Calculated properties

Bi2RuLiO6 [R3] | PBEsol (remark: not the ground state) | polycrystalline transverse sound velocity: 2.108 km s⁻¹ | Debye temperature ΘD from the average sound velocity: 302.8 K
NaBeSb [P4/nmm] | PET-OMat-S+D3(BJ) (machine-learned potential) | bulk modulus: 43 GPa
Al5PAs4 [I-4m2] | PET-OMAD-S+D3(BJ) (machine-learned potential) | formation energy from the elements: -0.39 eV atom⁻¹
BiIrLiAsO6 [R3] | r²SCAN (remark: doubtful) | hole eff. mass (directional harmonic avg.): 3.946 m_0